First-principles data

[MS-PBEl] CrB-type scandium monosilicide, Ta_Sc, 1/14 substitution (remark: doubtful: it includes the strain energy of another functional's geometry): substitution energy = 1.12 eV
[vdW-DF-cx+U] wolframite-type scandium tantalate, Gd_Sc, 1/4 substitution: net μ_spin per cell = 7 μB, maximum atom-resolved spin moment = 6.839 μB
[PBEsol] Ta2Fe3Ni in R-3m, Sn substituting for Ta, 1 in 8: cell parameter a = 4.708 Å, cell parameter along the c axis = 11.81 Å, mean distance between the dopant and its 16 nearest neighbours = 2.837 Å, relative change in volume per atom = 0.877 %
[TM] AuAl in Cmcm, no. 63, In_Al, 1/12 substitution (remark: doubtful): D(E) averaged from about 0.4 eV below to about 0.4 eV above E_F = 0.264 states/eV per atom